Computed values

| compound | case | functional | remark | ionization potential [eV] |
|---|---|---|---|---|
| Bi2Te2O | sheet | PBE | doubtful | 4.91 |
| HfZrTiSe6 | sheet, +2.4% biaxial strain in its plane | PBE | - | 5.61 |
| SnCdSe2 | sheet | HSE06@PBE | doubtful | 5.87 |
| Hf3SeS5 | sheet | MS2 | - | 6.41 |
| BiAs5Se2Te7 | sheet | LAK | - | 5.02 |
| molybdic oxide (MoO3) | sheet | HSE03 | - | 9.42 |
| SnAs2Se4 | sheet | rev-vdW-DF2 | doubtful | 5.55 |
| GeBiSbTe4 | sheet | PBEsol | doubtful | 4.66 |
| zirconium(IV) sulfide (ZrS2) | sheet, -2% biaxial strain in its plane | HSE06@PBE | - | 6.85 |
| indium monoselenide (InSe) | sheet, -1.5% biaxial strain in its plane | LDA | - | 6.14 |
| WSSe | sheet, +0.75% uniaxial strain along a shortest lattice vector | WC | doubtful | 5.05 |
| ordered W0.5Mo0.5Se2 | sheet | HSE06 | doubtful: the k-points may have missed a band edge, or a crossing of bands | 5.40 |